Calculated properties

[r2SCAN meta-GGA] Y₃Ag₃TeS₈ (No. 166): field gradient Vzz (Ag) = 0.73 ×10²¹ V/m², field gradient's asymmetry (Ag) = 0.49, field gradient Vzz (Y) = 3.50 ×10²¹ V/m², field gradient's asymmetry (Y) = 0.09, field gradient Vzz (Te) = -7.37 ×10²¹ V/m², field gradient's asymmetry (Te) = 0.00
[r2SCAN meta-GGA] TiSnS₂ (No. 166): field gradient Vzz (S) = 3.70 ×10²¹ V/m², field gradient's asymmetry (S) = 0.00, quadrupole coupling size (S) = 6.21 MHz, highest NQR line (S) = 3.11 MHz
[r2SCAN meta-GGA] Ca2Pt2In (Immm): field gradient Vzz (Ca) = -2.13 ×10²¹ V/m², field gradient's asymmetry (Ca) = 0.54, quadrupole coupling size (Ca) = 2.10 MHz, highest NQR line (Ca) = 0.437 MHz, field gradient Vzz (In) = 23.2 ×10²¹ V/m², field gradient's asymmetry (In) = 0.38
[r2SCAN meta-GGA] Y₂MnPt₇P₃ (No. 119): field gradient Vzz (Y) = -1.27 ×10²¹ V/m², field gradient's asymmetry (Y) = 0.66, field gradient Vzz (Mn) = -0.16 ×10²¹ V/m², field gradient's asymmetry (Mn) = 0.91, quadrupole coupling size (Mn) = 1.28 MHz, highest NQR line (Mn) = 0.343 MHz
[r2SCAN+rVV10] Tl₄SeClF (No. 11): field gradient Vzz (F) = -1.74 ×10²¹ V/m², field gradient's asymmetry (F) = 0.38
[r2SCAN+rVV10] Cs₂Mg₂Po₃ (No. 12): field gradient Vzz (Cs) = 6.66 ×10²¹ V/m², field gradient's asymmetry (Cs) = 0.60, quadrupole coupling size (Cs) = 0.553 MHz, highest NQR line (Cs) = 0.114 MHz, field gradient Vzz (Mg) = -0.33 ×10²¹ V/m², field gradient's asymmetry (Mg) = 0.69
[r2SCAN meta-GGA] Cr₁₂Al₁₇ (No. 217): field gradient Vzz (Cr) = -2.56 ×10²¹ V/m², field gradient's asymmetry (Cr) = 0.46, quadrupole coupling size (Cr) = 9.28 MHz, highest NQR line (Cr) = 4.80 MHz
[r2SCAN+U] ordered CeBr₂.₅Cl₀.₅ (No. 6): field gradient Vzz (Cl) = -5.32 ×10²¹ V/m², field gradient's asymmetry (Cl) = 0.29, quadrupole coupling size (Cl) = 10.5 MHz, highest NQR line (Cl) = 5.33 MHz